## gaseous YCl3(PMe3)⁺, doublet, cation of: trichloro(trimethylphosphine)yttrium
ωB97X-D3(BJ) results
center-to-ligand Y-Cl separation: 2.426 angstrom
interatomic distance d(Y-P): 3.232 angstrom
minimum Cl-Y-Cl angle: 108 °
θ_max(Cl–Y–Cl): 109 °
smallest Cl–Y–P valence angle: 69 °
max. bond angle Cl-Y-P: 70 °

## gaseous YCl2(OSiMe3)⁻, doublet, anion of: dichloro(trimethylsiloxo)yttrium
ωB97X-D3(BJ) results
center-to-ligand Y-Cl separation: 2.522 angstrom
interatomic distance d(Y-O): 2.056 angstrom
∠Cl–Y–Cl: 113 °
smallest Cl–Y–O valence angle: 107 °
max. bond angle Cl-Y-O: 109 °